Y3Sc2InN6 [#10] | DFT (LDA) (remark: doubtful: it includes the strain energy of another functional's geometry) | energy of mixing from Sc5InN6 and Y5InN6 in the P2/m structure: 55.30 meV/atom